{"compound": "WFeCoSi", "space_group": "F-43m", "system": "constrained to the NbFeCoSi lattice", "method": "DFT (r2SCAN)", "density of states within about 0.2 eV of the Fermi level [states/eV per atom]": 0.455, "mean Fermi velocity [10⁵ m/s]": 4.184, "spin polarisation near the Fermi level [%]": 79.56, "largest spin moment on one atom [μB]": 1.535}
{"compound": "VHfS4", "space_group": "P-6m2", "method": "AM05+SOC", "density of states within about 0.2 eV of the Fermi level [states/eV per atom]": 0.394, "largest spin moment on one atom [μB]": 0.756, "largest orbital moment on one atom, in size [μB]": 0.007}
{"compound": "Ti3C2N", "space_group": "P-3m1", "system": "uniaxial [1-100] strain of +2.4%", "method": "DFT-PBEsol", "density of states within about 0.2 eV of the Fermi level [states/eV per atom]": 0.239, "energy relative to the unstrained cell [meV/atom]": 8.336, "uniaxial stress, positive in tension [GPa]": 11.35}
{"compound": "VTiS3Se", "space_group": "P3m1", "method": "SCAN+rVV10", "density of states within about 0.2 eV of the Fermi level [states/eV per atom]": 0.297, "spin polarisation near the Fermi level [%]": 58.33, "largest spin moment on one atom [μB]": 1.266}
{"compound": "La2TaNb3Au4", "space_group": "C222", "system": "on the lattice of La2TaNb3Ir4", "method": "BLYP", "density of states within about 0.2 eV of the Fermi level [states/eV per atom]": 1.373}
{"compound": "ZrZnGa2", "space_group": "P4/mmm", "method": "MS2", "density of states within about 0.2 eV of the Fermi level [states/eV per atom]": 0.250, "mean Fermi velocity [10⁵ m/s]": 8.741}
{"compound": "AgCu2I4", "space_group": "P-42m", "system": "under biaxial strain of -2.4% in the (001) plane", "method": "hybrid DFT (HSE06)", "remark": "doubtful: the k-mesh, or the interpolation on it, may be too coarse", "density of states within about 0.2 eV of the Fermi level [states/eV per atom]": 0.663}
{"compound": "FeRhCoSi", "space_group": "F-43m", "system": "+2% axial strain along [001] at fixed cross-section", "method": "r2SCAN+rVV10", "density of states within about 0.2 eV of the Fermi level [states/eV per atom]": 0.611, "mean Fermi velocity [10⁵ m/s]": 3.706, "spin polarisation near the Fermi level [%]": -48.78, "largest spin moment on one atom [μB]": 3.276, "energy relative to the unstrained cell [meV/atom]": 3.942, "uniaxial stress, positive in tension [GPa]": 5.245}